Sn2Pd3Se2 (space group R-3m, rhombohedral), wavelength: 633, thickness: 10 by DFT-PBEsol => average 700–1350 nm optical absorption per particle volume for a small spherical nanoparticle in water 4.9 μm² per μm³, mean interband contribution to Im ε between 800 and 2500 nm 28.8
ZnPtPd4Se (space group P4/mmm, tetragonal) by DFT (r2SCAN) => average 700–1350 nm optical absorption per particle volume for a small spherical nanoparticle in water 2.7 μm² per μm³, average 400–700 nm optical absorption per particle volume for a small spherical nanoparticle in water 16.1 μm² per μm³
SrPt2Ga2 (space group I4/mmm) by DFT (r2SCAN) => average 700–1350 nm optical absorption per particle volume for a small spherical nanoparticle in water 4.7 μm² per μm³, average 400–700 nm optical absorption per particle volume for a small spherical nanoparticle in water 25.3 μm² per μm³
Pd2Te4Se3 (space group R3, rhombohedral) by r2SCAN+rVV10 => average 700–1350 nm optical absorption per particle volume for a small spherical nanoparticle in water 2.2 μm² per μm³, average 400–700 nm optical absorption per particle volume for a small spherical nanoparticle in water 11.8 μm² per μm³